Within WC, Ga<sub>3</sub>LiNa<sub>2</sub>S<sub>3</sub>Se<sub>3</sub> in P31m, trigonal (P31m atomic arrangement with 33% mixed pairs) (remark: doubtful: it includes the strain energy of another functional's geometry) is found to have an energy relative to the P31m ordering with 67% unlike pairs of -5.263 meV/atom.
Within PBEsol0, Al<sub>3</sub>Ga<sub>3</sub>As<sub>2</sub>PSb<sub>3</sub> in P31m, trigonal (P31m atomic arrangement with 33% mixed pairs) (remark: doubtful: it includes the strain energy of another functional's geometry) is found to have an energy relative to the P31m ordering with 67% unlike pairs of 1.847 meV/atom.